## transition state of the gas-phase ligand exchange Ti(CH3)2Cp2 + SiH3N(CH3)2 → Ti(N(CH3)2)(CH3)Cp2 + SiH3CH3, singlet PES
ωB97X-D3(BJ) results
r(Ti–C) for the bond being broken: 2.67 angstrom
order of the breaking titanium-carbon bond from Mayer analysis: 0.47
r(Si–N) for the bond being broken: 1.84 angstrom
order of the breaking silicon-nitrogen bond from Mayer analysis: 0.75
Ti···N separation in the nascent bond: 2.36 angstrom
Ti–N Mayer bond order (forming bond): 0.37

## gas-phase ligand exchange TiCpCl3 + Al(CH3)3 → Ti(CH3)Cl3 + Al(CH3)2Cp
ωB97X-D3(BJ) results
Ti–C bond distance (reacting bond, first reactant): 2.32 angstrom
Mayer bond index for the Ti-C bond that reacts in the first reactant: 2.13
Ti Hirshfeld charge (first reactant): 0.35 e
length of the aluminum–carbon bond that reacts in the second reactant: 1.96 angstrom
Al–C Mayer bond order in the second reactant (reacting bond): 1.05
Hirshfeld atomic charge q(Al) in the second reactant: 0.59 e